Calculated properties

Te substituting for S (next to 1 Cu and 3 Ti) in Cu2Ti3CrS8 [R-3m] (1 in 16) was studied in SOGGA11 (remark: not the ground state; doubtful: it includes the strain energy of another functional's geometry), where its substitutional energy equals 1.04 eV.
The point defect Pb_As (site 2 of 2) in Nb4AsP3 [Pm] (1 in 4) was studied in MACE-MPA-0 (machine-learned potential), where its substitutional energy equals 3.15 eV.
YSc2Al6 [P6/mmm] was studied in PET-OMat-S (machine-learned potential), where its ΔH_f equals -0.46 eV atom⁻¹.
Within HSE06, a (001)-oriented HfZr2Cr2N5 surface [C2/m] (9.8 Å film) is found to have a net magnetic moment μ of 0.64 μB per atom.